DFT results

Q: What does r²SCAN give for a Cr_{Sc}⁰ center in Cr1 In2 S6 Sc1 (space group R3) (40-atom supercell, referenced to the pure elements)?
A: The energy of formation is 3.11 eV.

Task: estimate the HSE06 result for a P_{N} center in cubic InN (substituted fraction x = 1/16).
Answer: calculated largest spacing between adjacent energy levels near the Fermi level 0.370 eV and calculated E_gap (HOMO-LUMO) 0.370 eV
Measurements on undoped InN (zincblende, F-43m) find a band gap of 0.61 eV (direct).

Task: estimate the PET-OMat-S (machine-learned potential) result for Ca1 Mn1 O1 S1 (space group Cmc2₁) (remark: not the ground state).
Answer: frequency of the lowest Γ-point optical mode (negative values denote imaginary frequencies) 80.64 cm^-1

Q: What does LDA give for the (100) surface of CaAg2Sn (space group Pmmn) (12.2 Å film) (remark: doubtful: it includes the strain energy of another functional's geometry)?
A: The surface energy per unit area is 0.93 J/m².

Task: estimate the GGA-PBEsol result for Cu5 Hf1 Sc4 (space group P4/mmm).
Answer: bulk modulus 104 GPa

Task: estimate the SG4 result for CdSnO3 (space group P21/m).
Answer: average electron effective mass 0.20 m_0

Task: estimate the r²SCAN result for a V_{Cs}⁰ center in Cs2 H6 Mn1 Na1 (space group P-3m1) (30 atoms/cell).
Answer: calculated largest spacing between adjacent energy levels near the Fermi level 2.249 eV and calculated E_gap (HOMO-LUMO) 0.000 eV

Task: estimate the r²SCAN result for the (10-10) surface of HfOsAs (space group P-62m) (11.3 Å film).
Answer: mean density of states in a window of roughly ±0.2 eV centred on EF 0.444 states/eV per atom

Task: estimate the HSE06 result for ordered Al₀.₅In₀.₅O (space group I4mm).
Answer: enthalpy of mixing ΔH_mix from the I4/mmm end members InO and AlO -22.40 meV atom⁻¹

Task: estimate the LDA result for the Ni1 Pt4 (110) surface (space group I4/m) (8.6-Å-thick slab).
Answer: magnetic moment 0.24 μB per atom

Task: estimate the GGA-PBEsol result for a neutral Se vacancy (next to 1 Ag) in CaLaAgSe3 (space group P21/m) (24-atom cell, from the pure elements).
Answer: energy of formation 3.25 eV

Task: estimate the GGA-PBEsol result for Ca3SiO (space group Imma).
Answer: calculated E_gap (HOMO-LUMO) 0.000 eV